- AlGaNAs (space group #25): DFT (LDA) (remark: doubtful: it includes the strain energy of another functional's geometry) formation energy -0.5 eV/atom
- MgSc3N (space group #65): DFT (PBEsol) cell volume per atom 18 Å³ per atom
- Pb2SSe (space group R3m): rVV10 elastic constant C13 22.17 GPa, elastic constant C33 53.04 GPa, elastic constant C44 14.15 GPa, Poisson's ratio (Voigt–Reuss–Hill average) 0.327
- Pt6AgAu (space group #123), ε_biax = +1.5% in the (001) plane: EAM (force field) energy difference ΔE with respect to the unstrained lattice 3.812 meV atom⁻¹, avg. in-plane stress (+ = tension) 2.550 GPa
- GaAl5As6 (space group #25): PET-OMat-S (machine-learned potential) cell volume per atom 24 Å³ per atom
- Rh4AgCu (space group #38): r²SCAN+rVV10 calculated energy band gap 0.0 eV
- Rb3TaCO8 (space group #8): hybrid DFT (HSE06) formation energy -1.8 eV/atom
- LiMnC2O6 (space group R-3): PBEsol+SOC maximum local spin moment 3.688 μ_B, maximum on-site orbital magnetic moment (absolute value) 0.016 μ_B